DFT results

Task: estimate the DFT-PBEsol result for VAlO4 in I4_1/amd.
Answer: bulk modulus 196 GPa

Task: estimate the MACE-MPA-0 (machine-learned potential) result for BAl4PSb4 in R3m.
Answer: bulk modulus 63 GPa

Task: estimate the PET-OMat-S (machine-learned potential) result for La2FeIr4Sn3 in P-4m2.
Answer: bulk modulus 124 GPa

Task: estimate the MACE-MPA-0 (machine-learned potential) result for Ni8ZrHfAs4 in Cmmm.
Answer: bulk modulus 165 GPa

Task: estimate the MACE-MPA-0 (machine-learned potential) result for ZnCu2Sr2O2Se2 in I4/mmm.
Answer: bulk modulus 68 GPa

Q: What does DFT-r2SCAN give for AlNi4Ti5 in P4/mmm?
A: The bulk modulus is 152 GPa.

Q: What does SevenNet-l3i5 (machine-learned potential) give for Ba2TaSnO6 in P4/mmm?
A: The bulk modulus is 102 GPa.

Task: estimate the PET-OMat-S (machine-learned potential) result for Rh2ScYbTe2 in P-4m2.
Answer: bulk modulus 106 GPa